Calculated properties

Crystal  Symmetry  Case  observed  Functional  Computed band gap [eV]
ScIn4  P21/m  -  -  PBEsol  0.00
In7GaTe3Se5  P3m1  +3% biaxial strain in the (0001) plane  -  HSE06+D3  0.31
TaCu₂  No. 71  -  -  HSE06  0.00
SnGe₄S₃Te₂  No. 160  -  -  HSE06  0.63
Cs2Pb2AsP  R3m  -  -  r²SCAN  0.69
Ba₃Fe₂CuO₈  No. 47  on the lattice of Sr3Fe2CuO8  -  HSE06  0.00
W₂TiSe₆  No. 187  -  -  LDA  0.00
C₁₈H₁₂P₄  No. 2  -  -  HSE06+D3  1.46
TaB  No. 62  -  TaB (Cmcm): band gap 0 eV (a metal, no gap)  HSE06  0.00
MgNi₂Te₃  No. 182  -0.8% biaxial strain in the (0001) plane  -  HSE06  0.00
Cs₂NaCrF₆  No. 225  -  -  HSE06  5.73
NiPt₆In  No. 123  +2% biaxial strain in the (100) plane  -  WC  0.00